Computed values

* Li₅N₄Re (Pmmn), point defect Mo_{Re}, 1 in 4: SCAN cell spin magnetic moment 1 μ_B, maximum atom-resolved spin moment 0.174 μ_B
* HfSnO4 (I-4m2), neutral Hf vacancy, 30-atom cell: SCAN cell spin magnetic moment 4 μ_B, maximum atom-resolved spin moment 0.688 μ_B
* iron disilicide (Cmce), point defect Ni_{Si} (site 2 of 2), 1 in 16: PBEsol+SOC (remark: doubtful: the moment doesn't fit the electron count, so bands are partly filled on this k-mesh) cell spin magnetic moment 1.568 μ_B, maximum atom-resolved spin moment 0.535 μ_B, max. abs. orbital moment on a single atom 0.038 μ_B
* GeN₄SiZn₂ (I4̄2m), point defect C_{N}, 1 in 16: DFT (PBEsol) (remark: doubtful: the k-mesh, or the interpolation on it, may be too coarse) cell spin magnetic moment 0.500 μ_B, maximum atom-resolved spin moment 0.163 μ_B
* ILaNa₂O₆ (R3̄), point defect Ba_{La}, 1 in 7: HSE06 hybrid DFT cell spin magnetic moment 1 μ_B, maximum atom-resolved spin moment 0.048 μ_B
* Ni₂O₈SrV₂ (R3̄), neutral point defect Vac_{V}, 52-atom cell: r2SCAN meta-GGA cell spin magnetic moment 3 μ_B, maximum atom-resolved spin moment 1.674 μ_B
* double perovskite La₂LiMoO₆, neutral point defect V_{O} (site 3 of 3), 40-atom cell: DFT (PBEsol) cell spin magnetic moment 6 μ_B
* magnesium indium selenide (P4̄2m), point defect Sb_{Se}, 1 in 16: r2SCAN meta-GGA cell spin magnetic moment 1 μ_B, maximum atom-resolved spin moment 0.405 μ_B
* Ge₇Si₂Sn₇ (P3m1), neutral point defect V_{Ge} (site 3 of 7), 48-atom cell: DFT-LDA (remark: doubtful) cell spin magnetic moment 0.473 μ_B, maximum atom-resolved spin moment 0.121 μ_B
* CrInO₆Sr₃ (R3̄c), point defect Cd_{In}, 1 in 4: r2SCAN meta-GGA (remark: not the ground state) cell spin magnetic moment 11 μ_B
* FeNi₃ (Cm), neutral point defect Oᵢ, 32-atom cell: HSE06 hybrid DFT cell spin magnetic moment 44.9 μ_B, maximum atom-resolved spin moment 3.337 μ_B
* Al₃AsPSb (P1), point defect Ti_{Al} (site 6 of 6), 1 in 24: DFT (PBEsol) (remark: doubtful: the moment doesn't fit the electron count, so bands are partly filled on this k-mesh) cell spin magnetic moment 0.754 μ_B, maximum atom-resolved spin moment 0.451 μ_B
* wurtzite ZnS (P63mc), Re substituting for Zn, 1 in 24: DFT (PBEsol) cell spin magnetic moment 1 μ_B, maximum atom-resolved spin moment 0.390 μ_B
* In2BAs3 (P3m1), Cd substituting for In (site 4 of 4), 1 in 16: r2SCAN+rVV10 (remark: doubtful: the moment doesn't fit the electron count, so bands are partly filled on this k-mesh) cell spin magnetic moment 0.564 μ_B, maximum atom-resolved spin moment 0.058 μ_B
* Ge₃N₈Si₂Sn (R3̄m), neutral point defect V_{Sn}, 56-atom cell: optB88-vdW cell spin magnetic moment 3.901 μ_B, maximum atom-resolved spin moment 0.423 μ_B
* chalcostibite copper antimony disulphide (Pnma), substitutional vanadium on the antimony site, 1 in 8: DFT (PBEsol) cell spin magnetic moment 2 μ_B, maximum atom-resolved spin moment 1.710 μ_B
* BaN₃W (P1), point defect C_{N} (site 6 of 6), 16.7% C: optPBE-vdW cell spin magnetic moment 0.926 μ_B, maximum atom-resolved spin moment 0.128 μ_B
* FePt₃ (P4/mmm), point defect Ni_{Pt} (site 2 of 2), 1 in 24: HSE06 hybrid DFT (remark: doubtful) cell spin magnetic moment 3.723 μ_B
* wurtzite boron monophosphide, point defect Ni_{B}, 1 in 36: r2SCAN meta-GGA (remark: doubtful: the moment doesn't fit the electron count, so bands are partly filled on this k-mesh) cell spin magnetic moment 1.122 μ_B, maximum atom-resolved spin moment 0.508 μ_B
* IrMnZr (C2/m), point defect Ti_{Mn}, 1 in 12: HSE06 hybrid DFT (remark: doubtful) cell spin magnetic moment 1.779 μ_B
* MgO₄SnZn (Cm), neutral point defect V_{Mg} (6-fold site), 28-atom cell: r2SCAN50 cell spin magnetic moment 2 μ_B, maximum atom-resolved spin moment 0.879 μ_B
* chalcopyrite magnesium silicon diphosphide, point defect Ru_{Mg}, 1 in 10: PBEsol+SOC cell spin magnetic moment 1.992 μ_B, maximum atom-resolved spin moment 0.900 μ_B, max. abs. orbital moment on a single atom 0.021 μ_B
* zinc monoselenide, point defect Sn_{Se}, 1 in 16: DFT (PBEsol) cell spin magnetic moment 2 μ_B, maximum atom-resolved spin moment 0.357 μ_B
* S₆Se₂Sn₃Zr (P3m1), point defect Sb_{Se} (next to 3 Zr), 1 in 6: r2SCAN+D3(BJ) (remark: doubtful: the moment doesn't fit the electron count, so bands are partly filled on this k-mesh) cell spin magnetic moment 0.750 μ_B, maximum atom-resolved spin moment 0.252 μ_B